DFT results

With PBEsol + Boltzmann transport, we obtain for bcc Mo(111) with one adsorbed C atom per cell (155 Å² surface cell) (remark: the same calculation in r2SCAN missed its lab check) a fraction of drift momentum lost in surface scattering, 1 - p (0 if specular) of 0.898, a resistivity size-effect coefficient per surface, Δρ × t, thick-film limit of 10.10 μΩ cm nm, a diffuse-scattering cross-section of a single defect of -8.9 Å² and a Δ(ρt) relative to the clean surface, per defect per nm² of -1.00 μΩ cm nm.